Simulation summary

Ag2 Cr2 Mn1 S6(010) (C2/m), 5.1 Å thin film by HISS → maximum site-projected spin moment 3.753 μ_B
C2 Hf4 N3 Ti1 (Immm) by SevenNet-l3i5 (machine-learned potential) → lowest Γ-point phonon frequency excluding acoustic modes (imaginary reported as negative) 98.10 cm⁻¹
C1 N4 Nb1 Ti4 (R3m), neutral N vacancy (site 2 of 4), 40 atoms per supercell, pure elements as reference by HSE (remark: doubtful: it includes the strain energy of another functional's geometry) → energy of formation 2.49 eV
Rh1 Sb1 Zn1(110) (F4̄3m), 8.6 Å thin film by GGA-PBEsol → N(E) within ~0.2 eV of E_F 0.599 states/eV per atom
Al1 Ge1 Mn4 (Pmc2₁), neutral antisite Ge on the Mn sublattice (next to 3 Al, 2 Ge and 7 Mn), 24 atoms per supercell by GGA-PBEsol → N(E) within ~0.4 eV of E_F 0.858 states/eV per atom, degree of spin polarisation around E_F 13.16 %, net spin magnetisation per cell 26.44 μ_B, maximum site-projected spin moment 2.064 μ_B
ordered MoS₀.₅Te₁.₅ (P3m1), neutral interstitial O, 24 atoms per supercell by r2SCAN+rVV10 → calculated energy gap between occupied and unoccupied states 0.000 eV
Cr2 Rh3 Zn1 (P4/mmm) by GGA-PBEsol → calculated VBM–CBM gap 0.00 eV
FeCoPt (I4mm), (100) surface, 5.3 Å film by GGA-PBEsol → average nearest-neighbor distance ⟨d_NN⟩ 2.412 Å, slab thickness between the outermost nuclei 3.953 Å, min. internuclear distance 2.290 Å
Si1 Zr2 (I4/mcm), Mo dopant on a Si site, 1/8 substitution by HSE → substitution energy 3.78 eV
Cu1 O8 P2 Sr2(001) (C2/m), 12.6 Å thin film by SevenNet-l3i5 (machine-learned potential) (remark: not the ground state) → surface formation energy 0.37 J m-2
Mo13 Ta2 (P1̄), neutral Mo vacancy (site 4 of 7), supercell size: 30 atoms, chemical potential limit: Mo-rich by GGA-PBEsol → energy of formation 3.51 eV
ScWF6 (Fm-3m), Ta substituting for W, 1 in 4 by SCAN (remark: doubtful: it includes the strain energy of another functional's geometry) → substitution energy -3.49 eV
Ba1 F14 Sr3 Zn3 (P31m) by GGA-PBEsol → conduction-band effective mass 0.55 mₑ
BaLaAu4 (I-4m2), Zn substituting for Au (site 1 of 2), 1 in 20 by GGA-PBEsol → substitution energy 0.16 eV
Ru5Rh (C2/m) by PET-OMat-S (machine-learned potential) → volume 13.8 Å³ per atom
Co3 Ni2(112̄0) (R3̄m), 3.7 Å thin film by PBEsol+DMFT → calculated VBM–CBM gap 0.00 eV
Fe2 Pd6 V1 (Fmmm) by BEEF-vdW (remark: doubtful: it includes the strain energy of another functional's geometry) → heat of formation -0.15 eV atom⁻¹
Al1 Ga3 N3 P1 (Pm), Si dopant on a Ga site (site 1 of 3), 1/12 substitution by PET-OMat-S (machine-learned potential) → substitution energy -0.36 eV
SbBO3, Zn substituting for Sb in a sheet, 1 in 6 by r²SCAN → substitution energy 1.76 eV
V6IrAl (Pm-3), neutral Ir-on-Al antisite, 32-atom cell by rev-vdW-DF2 → N(E) within ~0.4 eV of E_F 0.959 states/eV per atom
Ag2RhBr6 (P-31m), sheet, 1 layer by r2SCAN+D3(BJ) → N(E) within ~0.2 eV of E_F 1.200 states/eV per atom
Ni2 P2 Yb1(100) (I4/mmm), 7.7 Å thin film by r²SCAN → WF 3.95 eV
In3SeF7, Br substituting for F (site 1 of 3) in a sheet, 1 in 21 by r2SCAN+rVV10 (remark: doubtful) → electron affinity 4.16 eV
Cr1 Mo5 N8 W2 (P3m1), C dopant on a N site (site 5 of 8), x_C = 4.17% by r²SCAN → N(E) within ~0.4 eV of E_F 0.446 states/eV per atom
Ag3 Cu1 Hg2 S4 Se4 Sn2 (P1) by LC-ωPBE (remark: doubtful: it includes the strain energy of another functional's geometry) → ΔE_mix vs. P1 Cu₂HgSnS₂Se₂ and P1 Ag₂HgSnS₂Se₂ 10.35 meV/atom
CsNa2TaS4 (I-42m) by PET-MAD-S 1.6+D3(BJ) (machine-learned potential) → elastic constant C44 6.79 GPa, ν_H 0.329, polycrystalline longitudinal elastic wave velocity v_l 3.297 km s⁻¹, speed of sound (shear waves, polycrystal) 1.663 km s⁻¹, Debye temperature Θ_D from the average sound velocity 181.1 K
Ca3 Hf1 N6 Zr2 (C2/m) by HSE → lattice parameter a 14.67 Å, b lattice parameter 3.293 Å, cell parameter along the c axis 6.758 Å, density 5.963 g cm⁻³, average nearest-neighbor distance ⟨d_NN⟩ 2.301 Å, angle between the a and c axes of the conventional cell 105.4 °
Mg13 Mn1(110) (C2/m), 14.2 Å thin film by rMS-RPBEl (remark: not the ground state) → N(E) within ~0.2 eV of E_F 0.494 states/eV per atom, maximum site-projected spin moment 3.752 μ_B
Cd5SSeTe3 (R3m), (11-20) surface, 4.4 Å film by r²SCAN → calculated minimum direct band gap 2.380 eV
Ge2 Si3 Sn1 (Pmm2), neutral Si vacancy (site 3 of 6), 24 atoms per supercell by r²SCAN → mean outward displacement of first-shell atoms from the defect site -0.129 Å, largest host-atom relaxation distance 0.947 Å
Au2 Ca1 Sr1 Zn2(112̄0) (P3̄m1), 11.3 Å thin film by HSE → N(E) within ~0.2 eV of E_F 0.464 states/eV per atom
Ta₂AlC MAX phase (P6₃/mmc), Cu dopant on an Al site, 1/8 substitution by HSE → N(E) within ~0.4 eV of E_F 0.274 states/eV per atom